formula	space group	functional	remark	maximum zone-center phonon frequency (no LO-TO splitting) [1/cm]
Ba5SrS2Se4	C2/m	PBEsol	without LO-TO splitting	209